First-principles data

- orthorhombic Fe2Co3Pd3 in Fmmm: PBEsol magnetic moment 1.48 μB/atom
- tetragonal Pb3ZrPtS7 in I4mm: MACE-MPA-0 (machine-learned potential) formation energy -0.52 eV/atom
- trigonal TiSiC2 in P3m1: optB88-vdW hole mass (harmonic mean over directions) 3.654 m_e
- Ge4SSe3 in Pm, +3.6% uniaxial strain along [100]: rVV10 lowest optical phonon at the zone centre (negative if imaginary) 30.84 cm⁻¹
- monoclinic Ir4GeSi3 in Pm: MACE-MPA-0 (machine-learned potential) formation energy -0.61 eV/atom
- orthorhombic CeSi in Pnma, uniaxially strained by -3% along [010], zero transverse strain: CHGNet 0.3.0 (machine-learned potential) energy relative to the unstrained cell 5.754 meV/atom, uniaxial stress, positive in tension -2.835 GPa
- orthorhombic AuSn8Sb in C222: r2SCAN volume 27.6 Å³/atom
- monoclinic Pd3Ru2NiSi3 in Pm: PBEsol volume 13.2 Å³/atom